DFT results

Task: estimate the ωB97M-V//ωB97X-D3(BJ) result for the gas-phase ion-pair formation e⁻ + MoS2 → MoS⁺ + S⁻ + e⁻ (remark: not checked against measurements).
Answer: thermochemical threshold energy at 0 K 9.70 eV